First-principles data

Task: estimate the DFT-r2SCAN result for Ga$_{2}$V$_{3}$TiC$_{2}$ [P3m1, #156].
Answer: zz component of the Ti electric-field-gradient tensor in its principal axis system 2.53 ×10²¹ V/m², asymmetry parameter of the electric field gradient at Ti 0.00, magnitude of C$_{Q}$(Ti) 15.1 MHz and highest-frequency Ti NQR line 3.24 MHz

Task: estimate the DFT-r2SCAN result for ScTi5 [P-62m].
Answer: ħω_p (intraband, unscreened) 2.69 eV, unscreened plasma energy (minimum over polarisation directions) 2.49 eV, lowest-energy plasmon 8.95 eV, solar energy absorption of an opaque layer 41 %, visible light transmission (VLT) through a 10 nm film 16 % and width of the energy range where the principal components of Re ε differ in sign 0.00 eV

Task: estimate the DFT-HSE06 result for In$_{2}$Te$_{2}$Se [Cc, #9].
Answer: calculated minimum vertical gap between the valence and conduction bands 1.69 eV, calculated E$_{g}$ (with SOC) 1.49 eV and calculated direct band gap with SOC 1.49 eV

Task: estimate the r2SCAN+rVV10 result for C$_{18}$H$_{20}$N$_{6}$O$_{6}$ [P$\bar{1}$, #2].
Answer: cell volume per atom 9.0 Å³ per atom

Task: estimate the DFT-HSE06 result for Ru$_{2}$Ba$_{2}$Ge$_{2}$C [C2/m, #12].
Answer: calculated bandgap 0.00 eV

Task: estimate the DFT-r2SCAN result for Ru$_{3}$Mg$_{4}$Ca$_{4}$H$_{22}$ [P$\bar{4}$3m, #215].
Answer: electron effective mass for density of states calculations 0.67 m₀, effective conduction band density of states (300 K) 1.4e+19 cm⁻³, energy of the next conduction band above the lowest one 0.11 eV, m$_{h}$* 9.8 m₀, density of states effective mass of holes 22 m₀ and effective DOS N$_{v}$ (T = 300 K) 2.5e+21 cm⁻³

Task: estimate the r2SCAN+rVV10 result for Y$_{2}$PrNa$_{3}$Te$_{6}$ [C2/m, #12].
Answer: formation energy -1.57 eV atom⁻¹

Task: estimate the DFT-r2SCAN result for Pt$_{11}$W$_{3}$ [Amm2, #38].
Answer: ħω_p (intraband, unscreened) 2.81 eV, unscreened plasma energy (minimum over polarisation directions) 2.29 eV, solar energy absorption of an opaque layer 37 %, visible light transmission (VLT) through a 10 nm film 11 %, width of the energy range where the principal components of Re ε differ in sign 0.00 eV and mean imaginary part of the interband dielectric function from 800 to 2500 nm 52

Task: estimate the r2SCAN+rVV10 result for C$_{5}$H$_{5}$BO$_{4}$ [P2$_{1}$/c, #14].
Answer: m$_{h}$* (∥ a) 0.91 m₀, m$_{h}$* along b 20 m₀ and hole effective mass perpendicular to the ab plane 26 m₀

Q: What does r2SCAN + spin-orbit coupling give for ZnMgSi$_{2}$As$_{4}$ [I$\bar{4}$, #82]?
A: The r²SCAN bandgap including SOC is 1.44 eV.

Q: What does DFT-r2SCAN give for Co$_{5}$Ti$_{3}$ [Cmmm, #65]?
A: The cell volume per atom is 12.6 Å³ per atom.

Task: estimate the DFT-r2SCAN result for Al$_{8}$NiZr$_{2}$ [P4/mmm, #123].
Answer: elastic stiffness constant C$_{11}$ 225 GPa, elastic stiffness constant C$_{12}$ 47.5 GPa, elastic stiffness constant C$_{13}$ 69.8 GPa, elastic stiffness constant C$_{33}$ 207 GPa, elastic stiffness constant C$_{44}$ 69.9 GPa and elastic stiffness constant C$_{66}$ 78.9 GPa

Task: estimate the DFT-r2SCAN result for In$_{4}$CuCa [Cmcm, #63].
Answer: electron occupation of the 3d subshell per copper atom 9.7, centroid of the occupied Cu 3d PDOS (E$_{F}$ = 0) -3.60 eV, electron occupation of the 5s subshell per indium atom 1.2, centroid of the occupied In 5s PDOS (E$_{F}$ = 0) -5.54 eV, electron occupation of the 5p subshell per indium atom 2.3 and centroid of the occupied In 5p PDOS (E$_{F}$ = 0) -3.23 eV

Q: What does r2SCAN+rVV10 give for Th$_{2}$LiNa$_{3}$Te$_{6}$ [C2/m, #12]?
A: The electron effective mass m$_{e}$* at 4° to [101] is 0.55 m₀, the electron effective mass along b is 0.60 m₀ and the electron effective mass m$_{e}$* at 3° to [10$\bar{1}$] is 1.4 m₀.

Q: What does DFT-r2SCAN give for Zn$_{3}$NiSr$_{3}$ [C2/m, #12]?
A: The D(E$_{F}$) is 0.68 per eV per atom.

Task: estimate the r2SCAN+U result for VGa$_{4}$O$_{8}$ [C2/m, #12].
Answer: elastic stiffness constant C$_{46}$ -7.2 GPa